First-principles data

1. amorphous indium gallium zinc oxide (In:Ga:Zn = 2:1:2 in atomic ratio) with interstitial hydrogen, model 5 (161 atoms/cell), Fermi level at EC, reservoir ½H2: HISS (remark: a learned potential made the glass; not checked against measurements) formation energy at the most stable site (charge +1) -0.97 eV, formation energy at the most stable site (charge -1, counting only the hydride at -1) 0.13 eV
2. interstitial H in amorphous InGaZnO4 of low density (5.53 g/cm³), 168-atom sample no. 2, Fermi level at the conduction band minimum, against ½H2: DD-PBE0 (remark: a learned potential made the glass; not checked against measurements) formation energy at the most stable site (charge +1) -0.56 eV, formation energy at the most stable site (charge -1, counting only the hydride at -1) 0.29 eV
3. H_i in a-In-Zn-O (In:Zn = 2:1), model 6 (168 atoms/cell), Fermi level at EC, reservoir ½H2: DD-PBE0 (remark: a learned potential made the glass; not checked against measurements) formation energy at the most stable site (charge +1) -0.97 eV, formation energy at the most stable site (charge -1, counting only the hydride at -1) 0.87 eV
4. O vacancy in amorphous Ga–Zn–O with a cation ratio Ga:Zn of 1:5, model 6 (150 atoms/cell), Fermi level at EC, reservoir ½O2: HSE06 (remark: a learned potential made the glass; not checked against measurements) formation energy at the most stable site (charge 0) 2.72 eV
5. interstitial H in amorphous In-Ga-Zn oxide (In:Ga:Zn = 1:2:1), 171-atom sample no. 8, Fermi level at the conduction band minimum, against ½H2: HSE06 (remark: a learned potential made the glass; not checked against measurements) formation energy at the most stable site (charge +1) -1.09 eV, formation energy at the most stable site (charge -1, counting only the hydride at -1) -0.16 eV
6. an O vacancy in amorphous In-Ga oxide (In:Ga = 1:5), mean over samples, Fermi level at the conduction band minimum, against ½O2: DD-PBE0 (remark: a learned potential made the glass; not checked against measurements) formation energy at the most stable site (charge +2) 3.85 eV, formation energy at the most stable site (charge 0) 2.79 eV
7. V_O defect in amorphous In-Ga-Zn oxide, In/Ga/Zn = 5/1/3, model 4 (168 atoms/cell), Fermi level at EC, reservoir ½O2: HSE06 (remark: a learned potential made the glass; not checked against measurements) formation energy at the most stable site (charge 0) 2.59 eV
8. interstitial H in amorphous In-Ga oxide (In:Ga = 1:2), 180-atom sample no. 1, Fermi level at the conduction band minimum, against ½H2: HSE06 (relaxed in HSE06) (remark: a learned potential made the glass; not checked against measurements) formation energy at the most stable site (charge +1) -0.82 eV, formation energy at the most stable site (charge -1, counting only the hydride at -1) 0.44 eV
9. O vacancy in amorphous In–Zn–O with a cation ratio In:Zn of 1:2, model 5 (156 atoms/cell), Fermi level at EC, reservoir ½O2: HSE06 (relaxed in HSE06) (remark: a learned potential made the glass; not checked against measurements) formation energy at the most stable site (charge +2) 2.06 eV, formation energy at the most stable site (charge 0) 2.30 eV
10. H_i in a-Ga-Zn-O (Ga:Zn = 1:2), model 6 (156 atoms/cell), Fermi level at EC, reservoir ½H2: DD-PBE0 (remark: a learned potential made the glass; not checked against measurements) formation energy at the most stable site (charge +1) -0.07 eV, formation energy at the most stable site (charge -1, counting only the hydride at -1) -0.68 eV
11. amorphous indium tin zinc oxide (In:Sn:Zn = 3:1:2 in atomic ratio) with interstitial hydrogen, model 1 (145 atoms/cell), Fermi level at EC, reservoir ½H2: HSE06 (relaxed in HSE06) (remark: a learned potential made the glass; not checked against measurements; includes a lasting rearrangement of the glass) formation energy at the most stable site (charge -1, as a hydroxyl beside two trapped electrons) -0.07 eV
12. amorphous indium gallium zinc oxide (In:Ga:Zn = 2:2:1 in atomic ratio) with interstitial hydrogen, model 4 (168 atoms/cell), Fermi level at EC, reservoir ½H2: HSE06 (relaxed in HSE06) (remark: a learned potential made the glass; not checked against measurements) formation energy at the most stable site (charge +1) -0.80 eV, formation energy at the most stable site (charge -1, counting only the hydride at -1) 0.40 eV
13. an O vacancy in amorphous In-Ga-Zn oxide (In:Ga:Zn = 1:4:1), 174-atom sample no. 6, Fermi level at the conduction band minimum, against ½O2: DD-PBE0 (remark: a learned potential made the glass; not checked against measurements) formation energy at the most stable site (charge +2) 4.36 eV, formation energy at the most stable site (charge 0) 2.74 eV
14. V_O defect in amorphous In-Ga-Zn oxide, In/Ga/Zn = 5/1/6, model 7 (162 atoms/cell), Fermi level at EC, reservoir ½O2: r²SCAN (remark: a learned potential made the glass; not checked against measurements; corrected for the glass's own relaxation) formation energy at the most stable site (charge +2) 1.39 eV
15. interstitial H in amorphous In-Ga-Zn oxide (In:Ga:Zn = 2:1:1), mean over samples, Fermi level at the conduction band minimum, against ½H2: DD-PBE0 (remark: a learned potential made the glass; not checked against measurements) formation energy at the most stable site (charge +1) -0.89 eV, formation energy at the most stable site (charge -1, counting only the hydride at -1) 0.41 eV
16. amorphous indium gallium zinc oxide (In:Ga:Zn = 4:2:3 in atomic ratio) with interstitial hydrogen, model 5 (168 atoms/cell), Fermi level at EC, reservoir ½H2: HISS (remark: a learned potential made the glass; not checked against measurements) formation energy at the most stable site (charge +1) -0.98 eV, formation energy at the most stable site (charge -1, counting only the hydride at -1) 0.47 eV
17. interstitial H in amorphous Ga-Zn oxide (Ga:Zn = 2:1), 168-atom sample no. 2, Fermi level at the conduction band minimum, against ½H2: HSE06 (remark: a learned potential made the glass; not checked against measurements; includes a lasting rearrangement of the glass) formation energy at the most stable site (charge -1, as a hydroxyl beside two trapped electrons) -0.61 eV
18. interstitial H in amorphous In-Ga-Zn oxide (In:Ga:Zn = 2:1:3), 162-atom sample no. 4, Fermi level at the conduction band minimum, against ½H2: HSE06 (remark: a learned potential made the glass; not checked against measurements) formation energy at the most stable site (charge +1) -1.36 eV, formation energy at the most stable site (charge -1, counting only the hydride at -1) 0.82 eV
19. O vacancy in amorphous In–Ga–O with a cation ratio In:Ga of 2:1, model 7 (180 atoms/cell), Fermi level at EC, reservoir ½O2: r²SCAN (remark: a learned potential made the glass; not checked against measurements) formation energy at the most stable site (charge +2) 1.37 eV, formation energy at the most stable site (charge 0) 2.74 eV
20. H_i in a-Ga-Zn-O (Ga:Zn = 5:1), model 6 (174 atoms/cell), Fermi level at EC, reservoir ½H2: HSE06 (relaxed in HSE06) (remark: a learned potential made the glass; not checked against measurements; includes a lasting rearrangement of the glass) formation energy at the most stable site (charge -1, as a hydroxyl beside two trapped electrons) -0.17 eV
21. interstitial H in amorphous In-Ga oxide (In:Ga = 1:1), 180-atom sample no. 6, Fermi level at the conduction band minimum, against ½H2: HISS (remark: a learned potential made the glass; not checked against measurements; includes a lasting rearrangement of the glass) formation energy at the most stable site (charge -1, as a hydroxyl beside two trapped electrons) 0.15 eV
22. interstitial H in amorphous In-Ga-Zn oxide (In:Ga:Zn = 1:1:2), 162-atom sample no. 8, Fermi level at the conduction band minimum, against ½H2: r²SCAN (remark: a learned potential made the glass; not checked against measurements) formation energy at the most stable site (charge +1) -1.05 eV, formation energy at the most stable site (charge -1, counting only the hydride at -1) 0.84 eV
23. V_O defect in amorphous In-Ga-Zn oxide, In/Ga/Zn = 4/1/1, model 1 (174 atoms/cell), Fermi level at EC, reservoir ½O2: HSE06 (relaxed in HSE06) (remark: a learned potential made the glass; not checked against measurements) formation energy at the most stable site (charge 0) 2.42 eV
24. H_i in a-Ga-Zn-O (Ga:Zn = 1:1), model 2 (162 atoms/cell), Fermi level at EC, reservoir ½H2: HISS (remark: a learned potential made the glass; not checked against measurements) formation energy at the most stable site (charge -1, counting only the hydride at -1) -0.65 eV